Within DFT-r2SCAN, Ag3O4V (R3m, rhombohedral) is found to have a net magnetic moment of 0.00 μB per atom.
Within DFT-r2SCAN, Zr5GaBi (Pm) is found to have a calculated band gap of 0.00 eV.
Within DFT-r2SCAN, B4Re3Rh3Y2 (P6/mmm, hexagonal) (no spin) is found to have a formation energy of -0.51 eV per atom.
BaAgZnO3 (Amm2) was studied in DFT-r2SCAN, where its volume equals 14.8 Å³ per atom.
CMgN4SrZr3 (R3m, rhombohedral) was studied in DFT-r2SCAN, where its bulk modulus equals 183 GPa.
Within PBEsol+DMFT at 600 K with a fixed double counting, paramagnetic, MnRu2 (Cmcm, orthorhombic) (double counting: fixed, bands: pbesol, kelvin: 600) is found to have a paramagnet's gap by DMFT of 0.0 eV, a mass enhancement by DMFT of 2.11, an electronic heat capacity coefficient γ by DMFT, per formula unit of 15.9 mJ/(mol K²), a paramagnet's largest lasting local moment along one axis by DMFT of 1.57 μB and a largest instantaneous local moment along one axis by DMFT of 2.63 μB.
Hf4NZr3 (P1, triclinic) was studied in DFT-r2SCAN, where its calculated band gap equals 0.00 eV.
Within DFT-r2SCAN, In2O (Pbcm) is found to have a formation energy of -0.99 eV per atom.
Within r2SCAN+rVV10, AsSe2 (P-1) is found to have a bulk modulus of 14 GPa.
Within DFT-r2SCAN, Lu3Fe2Si3 (Cmcm) is found to have a largest atomic moment of 2.04 μB, a magnetisation of 0.00 T, a size of the spin polarisation at Fermi level of 0.00 % and a lead of parallel spins over the best other order of -93 meV per magnetic atom.
Within DFT-HSE06, Cl12K2Pt3Ti (P-1, triclinic) is found to have a calculated band gap of 2.61 eV.
Within DFT-HSE06, O6PtSc2Zr (Cmmm, orthorhombic) is found to have a calculated band gap of 2.18 eV.
Within DFT-r2SCAN, the (001) surface of CaCoBH (P4/nmm) (no spin) is found to have an ionization potential of 3.05 eV.
BNiSb2 (P21/c, monoclinic) was studied in r2SCAN+rVV10, where its density equals 7.05 g/cm³, its energy above competing phases equals 95 meV/atom, its cohesive energy equals 4.26 eV/atom and its states at Fermi level equals 0.33 per eV per atom.
AlNiS4Sc (P4122, tetragonal) was studied in r2SCAN+rVV10, where its density equals 3.29 g/cm³, its energy above competing phases equals 29 meV/atom and its cohesive energy equals 4.95 eV/atom.
Within r2SCAN+DMFT at 600 K with a fixed double counting, C4MnTi3 (Pm-3m, cubic) (double counting: fixed, bands: r2scan, kelvin: 600) is found to have a magnetic ions' share of the states at the poorer edge of the gap by DMFT, taken as 0 if there is no gap or a wide band sets it of 0.00 %.